low-density amorphous InGaZnO4 (5.53 g/cm³), O atom (bonded to 1 Ga and 2 Zn at 1.77 to 1.94 Å), defect-free, quenched sample 4
functional: HSE06 on r2SCAN geometries
remark: such values missed their lab check; a learned potential made the glass; the sign means little, as η is near 1
electric quadrupole coupling constant C_Q of the O-17 nucleus: 5.53 MHz

amorphous In-Ga-Zn oxide (In:Ga:Zn = 2:1:1), O atom (bonded to 2 In and 2 Zn; 3.31 Å from the defect) at interstitial H (charge +1; as a hydroxyl; nearest metals Zn at 2.6 Å, In at 2.6 Å, In at 2.6 Å, Zn at 3.0 Å and Ga at 3.0 Å)
functional: LAK on r2SCAN geometries
remark: such values missed their lab check; a learned potential made the glass
electric quadrupole coupling constant C_Q of the O-17 nucleus: 2.41 MHz

single interstitial Cu atom in a-HfSiO4, charge +1, mean over cells
functional: r2SCAN
remark: a learned potential made the glass
Bader charge of Cu at the migration saddle point: 0.74 e
total spin moment at the transition state (TS) of the hop: 0 μB
first-neighbor distance of Cu at the saddle point for migration: 1.98 Å
glass strain energy at the top of the migration barrier: 0.67 eV

InF3(01-12) slab, ligand transfer F* + SiCl2(CH3)2 → Cl* + SiFCl(CH3)2, which hands Cl to a top In atom (originally bonded to 6 F), 1.17 nm² cell
functional: transition-state theory on HSE06-D3(BJ)//r2SCAN+rVV10
remark: r2SCAN+rVV10 missed its lab check on barriers
log10 of the rate coefficient in s⁻¹ for crossing the activation barrier from the adsorbed state, 150 °C: 10.0
log10 of the rate coefficient in s⁻¹ for crossing the activation barrier from the adsorbed state, 250 °C: 10.5
log10 of the rate coefficient in s⁻¹ for crossing the activation barrier from the adsorbed state, 350 °C: 10.8

OH-terminated amorphous SiO2 (4.1 OH nm⁻²), reaction [C4H9O3P]H* + HfCp(NMe2)3 → [C4H9O3P]Hf(C5H5)(NMe2)2* + HNMe2 (HfCp(NMe2)3 = (cyclopentadienyl)tris(dimethylamido)hafnium) at a full inhibitor layer of butylphosphonic acid (bound by BuPO3H2 + OH* → PC4H10O3* + H2O; 3.4 per nm²), 1.45 nm² cell, gas at 10 Pa
functional: transition-state theory on ωB97M-V//r2SCAN+rVV10
remark: not checked against measurements; from a constrained structure, not a true saddle; one patch of a glass that a learned potential made; the slab has a lower form; the top may be a constrained point on the way into the layer; with estimated vibrations
Arrhenius activation energy referenced to the adsorbed state at 250 °C: 0.34 eV
log k (base 10, k in s⁻¹) for the surface reaction from the adsorbed state at 250 °C: 7.0
log kb (base 10, backward reaction, s⁻¹) at 250 °C: -3.8
log10 of the reaction probability at 250 °C: -5.2

stack of α-In2Se3 (fourfold side up), α-In2Se3 (fourfold side down) and α-In2Se3 (fourfold side down) (bottom to top) in AcBbA CbBaC AbBcA stacking, sites lettered from the bottom, anions in capitals
functional: r2SCAN+rVV10
remark: not checked against measurements; rough, as the gap is nearly or fully closed
vdW gap d_vdW between layers 1 and 2 from the bottom (atomic plane to atomic plane): 3.087 Å
vdW gap d_vdW between layers 2 and 3 from the bottom (atomic plane to atomic plane): 3.098 Å

C54-TiSi2(111) surface step Si2H6(a) → SiH3SiH2(a) + H(a) (Si-terminated, 3.7 N(CH3)2/nm² preadsorbed), 1.36 nm² cell
functional: harmonic transition-state theory on optB88-vdW//rev-vdW-DF2
remark: the same calculation in rev-vdW-DF2 missed its lab check on clean surfaces' barriers; the layer rearranges into a higher form than its reference, and a lower one may exist; the barrier may be far too high, as the top wasn't joined to the reactant; no saddle, as the path falls straight to the products
log10 of the backward rate constant in site⁻¹ s⁻¹ at 300 °C and unit coverages: 1.2
log10 of the reactive sticking coefficient at 300 °C, neglecting site blocking by the layer: -10.2

unsupported (-111) nanosheet comprising 6 cationic layers of m-Hf0.5Zr0.5O2 (P21/c), Hf and Zr in alternate planes, bare, doped with 2 N for O and 1 O vacancy per 44 Å² cell, dopants in the middle layers
functional: r2SCAN+rVV10
remark: not checked against measurements; the k-mesh can miss a band edge
E_vac − E_VBM at the surface with the higher E_vac: 6.92 eV
depth of the valence band maximum below the lower of the two surface vacuum levels: 6.65 eV
higher-vacuum-level-side electron affinity: 3.70 eV
electron affinity of the surface with the lower vacuum level: 3.43 eV
computed band gap (counting any surface states): 3.22 eV

gas-phase ion-pair formation e⁻ + MoMeF2 → MoF2⁻ + CH3⁺ + e⁻
functional: PBE0-D3(BJ)//ωB97X-D3(BJ)
remark: not checked against measurements; a ground state's spin is unsure
thermodynamic threshold (T = 0 K): 11.22 eV

adsorbed AlBrI3 on the Al-terminated γ-TiAl(110) surface
functional: rev-vdW-DF2
shortest Al-Al bond length at the adsorbate/surface interface: 2.73 Å
d_min(Al–Ti), adsorbate Al to surface Ti: 2.86 Å
d_min(Br–Al), adsorbate Br to surface Al: 2.77 Å
d_min(I–Al), adsorbate I to surface Al: 2.84 Å
d_min(I–Ti), adsorbate I to surface Ti: 3.15 Å
intra-adsorbate Al–Br bond length: 2.44 Å

gaseous RhOBr2, name: dibromooxorhodium
functional: binary-encounter-Bethe (BEB) theory on Hartree-Fock orbitals with an ωB97M-V threshold
remark: not checked against measurements; Hartree-Fock's electronic state may differ from DFT's
total ionisation cross section σ_ion for 100 eV electrons: 12.3 Å²
total ionisation cross section σ_ion for 200 eV electrons: 9.86 Å²
total ionisation cross section σ_ion for 500 eV electrons: 5.87 Å²
total ionisation cross section σ_ion for 1000 eV electrons: 3.59 Å²

the product complex of the gas-phase reaction Ru(C2H5)Cp(CO)2 + SiH(OSiH3)3 → RuHCp(CO)2 + Si(OSiH3)3(CH2CH3), singlet; second reactant: a molecular model of a hydride; surface modeled: silica
functional: ωB97X-D3(BJ)
Si–C distance (bond formed in the reaction): 1.84 Å
bond order (Mayer) of the Si–C bond formed on going from reactants to products: 1.15